DFT results

## rhombohedral NaNCO (R3m)
GGA-PBEsol results
me*: 0.65 m_e

## CsCl-type ScAg
GGA-PBEsol results
density of states within about 0.2 eV of the Fermi energy: 0.837 states/eV per atom
mean carrier speed at the Fermi energy: 4.460 10⁵ m/s
free-carrier plasma energy averaged over all directions: 5.011 eV
direction-averaged resistivity scaling figure of merit (ρ0λ): 10.27 10⁻¹⁶ Ω m²

## matlockite-type BaFCl (P4/nmm), at 3 GPa
PET-OMAD-S (machine-learned potential) results
remark: without LO-TO splitting
highest-frequency Γ mode without LO–TO splitting: 296 1/cm

## tetragonal CuWAl6 (P4/mmm)
SevenNet-l3i5 (machine-learned potential) results
frequency of the lowest Γ-point optical mode (negative values denote imaginary frequencies): 41.70 1/cm